alpha-quartz BeF2 [P3121], (0001) surface, 5.2 Å film; DFT (PBEsol); ionisation energy: 9.55 eV
lanthanum orthoantimonate(010) surface [Pbcn], 6.5 Å film; HSE06@PBE; ionisation energy: 6.63 eV
TlGeF3 [P2_1/m], 2D form, 1 layer; HSE06@PBE; ionisation energy: 7.12 eV
matlockite-type BaFCl [P4/nmm], (100) surface, 11.1 Å film; HSE06@PBE; ionisation energy: 7.16 eV